First-principles data

At the r2SCAN+rVV10 level, a (100)-oriented surface of monoclinic Cs₂Cu(SH)S (space group C2/m) (alternate slab termination) shows a surface energy of 0.22 J/m².

At the DFT-r2SCAN level, a (001)-oriented surface of monoclinic ScBe₃AlC₃ (space group P2₁/m) shows a surface energy of 1.62 J/m².

According to r2SCAN+rVV10, a (0001)-oriented surface of trigonal HgZrTe₂ (space group P-3m1) has a surface energy of 0.18 J/m².

At the r2SCAN+rVV10 level, a (103)-oriented surface of tetragonal CsBaAs (space group P4/nmm) shows a surface energy of 0.36 J/m².

According to r2SCAN+D4, a (013)-oriented surface of orthorhombic GeI₂ (space group Pmmn) (remark: perhaps lowered by a distortion) has a surface energy of 0.10 J/m².

According to r2SCAN+rVV10, a (100)-oriented surface of cubic KPd₃H (space group Pm-3m) (remark: perhaps lowered by a distortion) has a surface energy of 0.57 J/m².

At the DFT-r2SCAN level, a (112)-oriented surface of tetragonal AcGaGe (space group I4₁md) shows a surface energy of 0.77 J/m².

According to DFT-PBE, a (112)-oriented surface of orthorhombic Sr₂Pt₂Cd (space group Immm) has a surface energy of 0.61 J/m².